PBEsol on HSE06 bands with spin–orbit coupling predicts that GaBP2 in #156 has an isotropic average of the electron mobility at T = 300 K of 471.1 cm²/Vs, an ab-plane electron mobility μ_e at T = 300 K of 465.7 cm²/Vs, an electron mobility along the c axis at 300 K of 481.9 cm²/Vs, an electron mobility (strain-plane average, 300 K) of 465.7 cm²/Vs, a mobility of electrons along the normal to the strained plane at T = 300 K of 481.9 cm²/Vs and a μ_h (300 K, directional average) of 634.3 cm²/Vs.
PBEsol on HSE06 bands with spin–orbit coupling gives AlGaO3 in #160 an isotropic average of the electron mobility at T = 300 K of 95.53 cm²/Vs, an ab-plane electron mobility μ_e at T = 300 K of 108.8 cm²/Vs, an electron mobility along the c axis at 300 K of 69.03 cm²/Vs, an electron mobility (strain-plane average, 300 K) of 108.8 cm²/Vs and a mobility of electrons along the normal to the strained plane at T = 300 K of 69.03 cm²/Vs.